formula; space group; theory; result
HfV6Sn6 intermetallic; P6/mmm, no. 191; GGA-PBEsol; enthalpy of formation -0.23 eV per atom
GaAl5N2As4; Cm, no. 8; PET-OMAD-S (machine-learned potential); K_0 83 GPa